First-principles data

Calculations on S substituting for Si at the Σ3 (112)[1-10] symmetric tilt grain boundary in fluorite CoSi2 (most stable site, one solute atom per 1.04 nm²) with r2SCAN meta-GGA yield a distance from the S solute to the nearest Co atom of 2.18 angstrom, a distance from the S solute to the nearest Si atom of 2.33 angstrom, a net Bader charge of the S solute of -0.82 e and a Voronoi atomic volume of segregated S of 14.4 Å^3.